DFT results

The reaction N-[C2H6ClSi]* + MoCl5 → N-MoCl4* + [C2H6ClSi]Cl at a full inhibitor layer of dichlorodimethylsilane (bound by SiMe2Cl2 + H* → SiC2H6Cl* + HCl; 2.6 per nm²) on amorphous Si$_{3}$N$_{4}$ with surface densities of 4.3 NH$_{2}$ and 4.3 NH per nm² (1.16 nm² supercell, gas pressure 10 Pa) was studied in transition-state theory on HSE06-D3(BJ)//r²SCAN+rVV10 (remark: not checked against measurements; from a constrained structure, not a true saddle; its edge-sharing tetrahedra may be unusually reactive; its electronic state is in doubt; one patch of a glass that a learned potential made; the slab has a lower form; with estimated vibrations), where its log k (base 10, k in s⁻¹) for the surface reaction from the adsorbed state at 400 °C equals -14.9.
The reaction O-[C4H12NSi]* + AlMe2(OiPr) → O-AlMe(OiPr)* + [C4H12NSi]Me (AlMe2(OiPr) = isopropoxodimethylaluminium) at a full inhibitor layer of bis(dimethylamino)dimethylsilane (bound by SiMe2(NMe2)2 + H* → SiC4H12N* + C2H7N; 2.1 per nm²) on amorphous SiO$_{2}$ with 4.1 OH/nm² (1.45 nm² supercell, gas pressure 10 Pa) was studied in transition-state theory on HSE06-D3(BJ)//r²SCAN+rVV10 (remark: not checked against measurements; one patch of a glass that a learned potential made; the slab has a lower form; with estimated vibrations), where its log k (base 10, k in s⁻¹) for the surface reaction from the adsorbed state at 250 °C equals -7.2.
The reaction Hf(NMe2)4 → Hf(NMe2)3* + NMe2* (Hf(NMe2)4 = tetrakis(dimethylamido)hafnium) at a full inhibitor layer of methanethiol (bound by MeSH → CH3S* + ½ H2; 8.1 per nm²), less one molecule per cell, on bare W(110) (1.48 nm² cell, gas at 10 Pa) was studied in transition-state theory on rev-vdW-DF2//r²SCAN+rVV10 (remark: not checked against measurements; a higher saddle may lie on the way; an unconfirmed saddle; the inhibitors move aside, over an unknown barrier; the reference layer relaxed to a lower form; with estimated vibrations), where its log k (base 10, k in s⁻¹) for the surface reaction from the adsorbed state at 250 °C equals -25.4.
The reaction [CH3S]* + HfCp(NMe2)3 → NMe2* + [CH3S]Hf(C5H5)(NMe2)2 (HfCp(NMe2)3 = (cyclopentadienyl)tris(dimethylamido)hafnium) at a full inhibitor layer of methanethiol (bound by MeSH → CH3S* + ½ H2; 6.3 per nm²), less one molecule per cell, on clean ruthenium (0001) surface (1.57 nm² supercell, gas pressure 10 Pa) was studied in transition-state theory on optB88-vdW//r²SCAN+rVV10 (remark: not checked against measurements; an unconfirmed saddle; with estimated vibrations), where its log k (base 10, k in s⁻¹) for the surface reaction from the adsorbed state at 250 °C equals -14.0.
The reaction Hf(NMe2)4 → HfC6H18N3* + C2H6N(H)* (in which the surface's O-H bond parts, with what it took from the surface in brackets; Hf(NMe2)4 = tetrakis(dimethylamido)hafnium) on hydroxylated ($\bar{1}$11) surface of monoclinic HfO$_{2}$ with terminal and bridging OH coverages of 2.3 and 2.3 nm⁻², respectively (1.31 nm² supercell, gas pressure 10 Pa) was studied in transition-state theory on ωB97M-V//r²SCAN+rVV10 (remark: r2SCAN+rVV10 missed its lab check on sticking probabilities; with estimated vibrations), where its log k (base 10, k in s⁻¹) for the surface reaction from the adsorbed state at 250 °C equals 0.4.
The reaction HfCp2Me2 → Hf(C5H5)2Me* + Me* (with one of the surface's OH pulled off it and onto the Hf in the product's settled form, so that the unit has no bond to the surface; HfCp2Me2 = bis(cyclopentadienyl)dimethylhafnium) on Cu$_{2}$O(100) surface bearing 5.6 bridging OH groups per nm², representing the native oxide of copper (1.43 nm² supercell, gas pressure 10 Pa) was studied in transition-state theory on rev-vdW-DF2//r²SCAN+rVV10 (remark: this method missed its lab check on sticking probabilities; with estimated vibrations), where its log k (base 10, k in s⁻¹) for the surface reaction from the adsorbed state at 250 °C equals 1.4.
Within transition-state theory on ωB97M-V//r²SCAN+rVV10, the reaction SiMe2(nOct)(NMe2) → SiMe2(nOct)* + NMe2* (SiMe2(nOct)(NMe2) = (dimethylamino)dimethyl(octyl)silane) on amorphous Al2O3 with 7.2 OH per nm² (2.22 nm² cell, gas at 10 Pa) (remark: r2SCAN+rVV10 missed its lab check on sticking probabilities; a lower path may exist; crowded by its periodic images; one patch of a glass that a learned potential made; the slab has a lower form; with estimated vibrations) is found to have a log k (base 10, k in s⁻¹) for the surface reaction from the adsorbed state at 250 °C of -10.0.
Within transition-state theory on rev-vdW-DF2//r²SCAN+rVV10, the reaction [C4H10O3P]* + Mo(cht)(CO)3 → [C4H10O3P]Mo(cht)(CO)2* + CO (Mo(cht)(CO)3 = tricarbonyl(cycloheptatriene)molybdenum) at a full inhibitor layer of butylphosphonic acid (bound by BuPO3H2 → PC4H10O3* + ½ H2; 5.6 per nm²) on TiN (100), bare (1.78 nm² supercell, gas pressure 10 Pa) (remark: not checked against measurements; a structure isn't fully relaxed; from a constrained structure, not a true saddle; with estimated vibrations) is found to have a log k (base 10, k in s⁻¹) for the surface reaction from the adsorbed state at 250 °C of -82.1.
The reaction HfI4 → HfI3* + I* on amorphous TiO$_{2}$ with 4.1 OH/nm² (1.46 nm² supercell, gas pressure 10 Pa) was studied in transition-state theory on optB88-vdW//r²SCAN+rVV10 (remark: r2SCAN+rVV10 missed its lab check on sticking probabilities; one patch of a glass that a learned potential made; with estimated vibrations), where its log k (base 10, k in s⁻¹) for the surface reaction from the adsorbed state at 250 °C equals 5.2.
The reaction HfCl4 → HfCl4* (between the inhibitors) at a full inhibitor layer of (dimethylamino)trimethylsilane (bound by SiMe3(NMe2) + H* → SiC3H9* + C2H7N; 3.4 per nm²), less one molecule per cell, on amorphous InGaZnO4 with 6.9 OH per nm² (1.16 nm² cell, gas at 10 Pa) was studied in transition-state theory on optB88-vdW//r²SCAN+rVV10 (remark: not checked against measurements; from a constrained structure, not a true saddle; one patch of a glass that a learned potential made; the slab has a lower form; the top may be a constrained point on the way into the layer; with estimated vibrations), where its log k (base 10, k in s⁻¹) for the surface reaction from the adsorbed state at 250 °C equals 8.5.
Within transition-state theory on optB88-vdW//r²SCAN+rVV10, the reaction [C2H5O]* + RuCp2 → C5H5* + [C2H5O]Ru(C5H5) (RuCp2 = bis(cyclopentadienyl)ruthenium) at a full inhibitor layer of ethanol (bound by EtOH → C2H5O* + ½ H2; 4.7 per nm²) on clean copper (111) surface (1.48 nm² supercell, gas pressure 10 Pa) (remark: not checked against measurements; a lower path may exist; an inhibitor lifts off the surface, over an unknown barrier; from a constrained structure, not a true saddle; the true top may be higher; with estimated vibrations) is found to have a log k (base 10, k in s⁻¹) for the surface reaction from the adsorbed state at 250 °C of -13.8.